Calculated properties

HSE06 run on an adatom of H on free-standing monolayer WS2 (2H) under 2% biaxial compression (remark: not checked against measurements) finished: binding energy of the free neutral atom to the sheet (positive if bound) = 0.29 eV